[RPBE] diffusion of Cl in bulk bcc W (remark: the same calculation in r2SCAN missed its lab check): migration barrier of the pair of substitutional Cl and a vacancy on W sites = 2.60 eV, migration barrier of the Cl interstitial or interstitialcy = 0.09 eV